Calculated properties

| crystal | space group | system | functional | remark | result |
|---|---|---|---|---|---|
| VWCN | R3m | +1% uniaxial strain along [0001] | LAK | - | density of states within about 0.2 eV of the Fermi level 0.407 states/eV per atom; mean Fermi velocity 4.791 10⁵ m/s |
| tetragonal CaHfO6PbZr | I-4 | on the lattice of SrPbZrHfO6 | HSE06@PBE | - | theoretical band gap 4.7 eV |
| trigonal BNb4PS2 | P-3m1 | - | SevenNet-l3i5 (machine-learned potential) | - | lowest optical phonon at the zone centre (negative if imaginary) 75.69 cm⁻¹ |
| trigonal Al3In5N8 | P3m1 | on the lattice of Ga5Al3N8 | GGA-PBEsol | - | mean electron mass 0.19 electron masses |
| tetragonal CuGaSe2 | I41/amd | - | GGA-PBEsol | doubtful: it includes the strain energy of another functional's geometry | energy relative to the I-42d structure 187.5 meV/atom |
| tetragonal CoMnSn4 | I422 | +2.25% biaxial strain in the (110) plane | GGA-PBE | doubtful | density of states within about 0.4 eV of the Fermi level 0.587 states/eV per atom; largest spin moment on one atom 2.784 μB; energy relative to the unstrained cell 10.01 meV/atom; mean in-plane stress, positive in tension 3.512 GPa |
| tetragonal As2Ba2O2Zn3 | I4/mmm | +3% biaxial strain in the (100) plane, other dimensions held | PET-MAD-S 1.6 (machine-learned potential) | - | energy relative to the unstrained cell 14.76 meV/atom; mean in-plane stress, positive in tension 3.815 GPa |
| tetragonal NbO8Zr3 | P4/mmm | at 4.5 GPa | WC | doubtful | density of states within about 0.4 eV of the Fermi level 0.274 states/eV per atom |